DFT results

According to DFT-PBEsol, Ni3ZnN (space group Pm-3m) has a density of states within about 0.2 eV of the Fermi level of 0.635 states/eV per atom, a Drude plasma energy (mean over directions) of 3.564 eV and a resistivity times mean free path, ρλ (mean over directions) of 12.97 10⁻¹⁶ Ω m².
At the DFT-PBE level, TiHfCN (space group P3m1) shows a density of states within about 0.2 eV of the Fermi level of 0.382 states/eV per atom and a mean Fermi velocity of 4.131 10⁵ m/s.
At the DFT-r2SCAN level, CoCuAl$_{3}$ intermetallic (space group No. 156) shows a density of states within about 0.2 eV of the Fermi level of 0.250 states/eV per atom, a shear modulus (Hill average) of 93.87 GPa, a Young's modulus (Hill average) of 229.0 GPa, an elastic constant C11 of 256.1 GPa, an elastic constant C12 of 81.22 GPa and an elastic constant C13 of 62.55 GPa.
According to DFT-r2SCAN, Ti$_{2}$Li intermetallic (space group No. 139) has a density of states within about 0.2 eV of the Fermi level of 0.654 states/eV per atom, a mean Fermi velocity of 3.280 10⁵ m/s, a Drude plasma energy (mean over directions) of 3.433 eV, a Drude plasma energy (in the basal plane) of 3.250 eV, a Drude plasma energy (along c) of 3.774 eV and a resistivity times mean free path, ρλ (mean over directions) of 17.08 10⁻¹⁶ Ω m².
According to WC, HfMoN2 (space group P-6m2) (on the lattice of HfNbN2) has a density of states within about 0.2 eV of the Fermi level of 0.654 states/eV per atom and a mean Fermi velocity of 2.964 10⁵ m/s.
At the DFT-PBE level, fluorite-type H$_{2}$Lu shows a density of states within about 0.2 eV of the Fermi level of 0.191 states/eV per atom and a mean Fermi velocity of 7.226 10⁵ m/s.
At the WC level, cubic Laves phase Pt$_{2}$Y shows a density of states within about 0.2 eV of the Fermi level of 0.562 states/eV per atom.
According to PBEsol+SOC, CsCl-type RuSc (ε$_{biax}$ = -0.5% in the (001) plane) has a density of states within about 0.2 eV of the Fermi level of 0.902 states/eV per atom and a mean Fermi velocity of 5.205 10⁵ m/s.